First-principles data

Compound  Case  Functional  Remark  Thermodynamic energy threshold E_thr at 0 K [eV]
dissociative electron capture by gaseous GeFBr₃ to give GeFBr₂⁻ and atomic bromine  -  ωB97M-V//ωB97X-D3(BJ)  not checked against measurements  -0.80
the gas-phase dissociative ionization e⁻ + WF6(SMe2) → WF6⁺ + Me2S + 2 e⁻  -  ωB97M-V//ωB97X-D3(BJ)  not checked against measurements  13.94
gas-phase dissociative ionization e⁻ + SnCl3(NEt2) → SnCl2(NEt2) + Cl⁺ + 2 e⁻  -  ωB97M-V//ωB97X-D3(BJ)  not checked against measurements  16.32
gas-phase electron-impact dissociative ionization e + SiH₂(AsH₃) → SiH₂⁺ + AsH₃ + 2e  -  B2GP-PLYP-D3(BJ)//ωB97X-D3(BJ)  not checked against measurements  9.72
the gas-phase dissociative electron attachment e⁻ + LaFCl2 → LaFCl + Cl⁻  -  PBE0-D3(BJ)//ωB97X-D3(BJ)  not checked against measurements  1.74
electron-impact ion-pair formation of Co⁺ and Cl⁻ from gas-phase CoCl  -  B2GP-PLYP-D3(BJ)//ωB97X-D3(BJ)  not checked against measurements; the double hybrid and the other functionals disagree; spin-contaminated; an electronic state is unsure  7.15
dissociative ionization of gaseous YI₂(OH) by electron impact to give YI₂ + OH⁺ + 2 e⁻  -  ωB97M-V//ωB97X-D3(BJ)  not checked against measurements  18.65
gas-phase dissociative ionization e⁻ + TiCpCl → TiCp + Cl⁺ + 2 e⁻  -  ωB97M-V//ωB97X-D3(BJ)  not checked against measurements; a ground state's spin is unsure  18.53
the gas-phase ion-pair formation e⁻ + CH2SH → CH2⁺ + SH⁻ + e⁻  parent molecule: sulfanylmethyl radical  B2GP-PLYP-D3(BJ)//ωB97X-D3(BJ)  not checked against measurements  11.83
the gas-phase ion-pair formation e⁻ + GaMe3(NH3) → GaMe3⁻ + NH3⁺ + e⁻  -  r2SCAN-D4//ωB97X-D3(BJ)  not checked against measurements  10.67
gas-phase dissociative ionization e⁻ + Si(OH)2(OEt) → Si(OH)(OEt) + OH⁺ + 2 e⁻  -  PBE0-D3(BJ)//ωB97X-D3(BJ)  not checked against measurements  16.38
gas-phase reaction e + GeH₂(PH₃) → GeH₂⁺ + PH₃ + 2e (dissociative ionization, cation as a weakly bound fragment complex)  -  ωB97M-V//ωB97X-D3(BJ)  not checked against measurements  9.49
dissociative electron capture by gaseous MoO₂ClI to give MoO₂Cl⁻ and atomic iodine  -  PBE0-D3(BJ)//ωB97X-D3(BJ)  not checked against measurements; a ground state's spin is unsure  0.43
OAc⁻ + Ru(OAc)₂ fragmentation channel in DEA to gaseous Ru(OAc)₃  -  PBE0-D3(BJ)//ωB97X-D3(BJ)  not checked against measurements  0.13
gas-phase ion-pair formation e⁻ + cyclopentanone → C5H7O⁺ (SMILES O=C1[CH]CCC1) (rearranged) + H⁻ + e⁻  -  r2SCAN-D4//ωB97X-D3(BJ)  not checked against measurements  10.66
the gas-phase dissociative electron attachment e⁻ + C2F5CH=CH2 → CF3CFCHCH2⁻ + F  parent molecule: 3,3,4,4,4-pentafluoro-1-butene  PBE0-D3(BJ)//ωB97X-D3(BJ)  not checked against measurements  2.80
the gas-phase dissociative ionization e⁻ + SiCl(OH)2 → SiCl(OH)⁺ + OH + 2 e⁻  -  B2GP-PLYP-D3(BJ)//ωB97X-D3(BJ)  not checked against measurements  12.76
gas-phase ion-pair formation e⁻ + Ta(NtBu)(NEt2) → Ta(NtBu)⁻ + NEt2⁺ (rearranged) + e⁻  -  r2SCAN-D4//ωB97X-D3(BJ)  not checked against measurements  8.38
the gas-phase dissociative ionization e⁻ + Mo(CO)5(PMe3) → Mo(CO)4(PMe3) + CO⁺ + 2 e⁻  -  r2SCAN-D4//ωB97X-D3(BJ)  not checked against measurements  15.65
gas-phase dissociative electron attachment e⁻ + WF6(NHMe2) → WF6⁻ + HNMe2  -  B2GP-PLYP-D3(BJ)//ωB97X-D3(BJ)  not checked against measurements  -2.33
the gas-phase dissociative ionization e⁻ + RuCl3(NH2) → RuCl2(NH2) + Cl⁺ + 2 e⁻  -  ωB97M-V//ωB97X-D3(BJ)  not checked against measurements  15.56
dissociative electron capture by gaseous CF₃CHF to give CF₃CF + H⁻  parent molecule: 1,2,2,2-tetrafluoroethyl radical  r2SCAN-D4//ωB97X-D3(BJ)  not checked against measurements  3.72
dissociative electron capture by gaseous PtBr₃ to give PtBr₂⁻ and atomic bromine  -  ωB97M-V//ωB97X-D3(BJ)  not checked against measurements  -2.23
dissociative ionization of gaseous ZrF₄(C₂H₄) by electron impact to give ZrF₄ + C₂H₄⁺ + 2 e⁻  -  B2GP-PLYP-D3(BJ)//ωB97X-D3(BJ)  not checked against measurements  10.63
gas-phase electron-impact dissociative ionization e + Fe(CO)₃ → Fe(CO)₂⁺ + CO + 2e  -  CCSD(T)//ωB97X-D3(BJ)  not checked against measurements; a large triples correction; spin-contaminated  8.01
reaction Rh(NH₂)(g) + e⁻ → Rh⁺(g) + NH₂⁻(g) + e⁻  -  ωB97M-V//ωB97X-D3(BJ)  not checked against measurements; an atom's spin-orbit lowering may be too small  9.17
gas-phase dissociative ionization e⁻ + 1,3,5-C6H3F3 → C6H3F2 (SMILES Fc1c[c]cc(F)c1) + F⁺ + 2 e⁻  parent molecule: 1,3,5-trifluorobenzene  r2SCAN-D4//ωB97X-D3(BJ)  -  22.80
the gas-phase dissociative electron attachment e⁻ + Si(tBu)Cl3 → SiCl3 + tBu⁻  -  ωB97M-V//ωB97X-D3(BJ)  not checked against measurements  3.87
the gas-phase dissociative ionization e⁻ + Ir(CO)(CNMe) → Ir(CO) + CNMe⁺ + 2 e⁻  CNMe: methyl isocyanide  PBE0-D3(BJ)//ωB97X-D3(BJ)  not checked against measurements  13.65
gas-phase dissociative ionization e⁻ + PMe2(NHMe) → PMe(NHMe)⁺ + CH3 + 2 e⁻  -  B2GP-PLYP-D3(BJ)//ωB97X-D3(BJ)  not checked against measurements  9.22
gas-phase dissociative ionization e⁻ + MgCl(OtBu) → MgCl + OtBu⁺ (rearranged) + 2 e⁻  -  PBE0-D3(BJ)//ωB97X-D3(BJ)  not checked against measurements  9.76
gas-phase ion-pair formation e⁻ + As(tBu)Cl2 → AsCl2⁻ + tBu⁺ + e⁻  -  PBE0-D3(BJ)//ωB97X-D3(BJ)  not checked against measurements; a ground state's spin is unsure  7.43